First-principles data

| formula | symmetry | functional | result | expt. |
|---|---|---|---|---|
| MgScCuSn | F-43m | SOGGA11 | bulk modulus 62 GPa | - |
| rhombohedral gallium aluminum antimonide GaAl6Sb7 | R3m | PBEsol | volume 29 Å³/atom | - |
| rhombohedral indium gallium antimonide InGa5Sb6 | R3 | HSE06 | calculated smallest direct gap 0.502 eV; hole mass (harmonic mean over directions) 0.087 m_e | - |
| B2 FeCo | - | HISS | density of states within about 0.2 eV of the Fermi level 0.121 states/eV per atom; spin polarisation near the Fermi level 95.60 %; largest spin moment on one atom 3.416 μB | ordered moment = 2.9 μB (for Fe, ordered alloy, neutron diffraction and magnetometer) |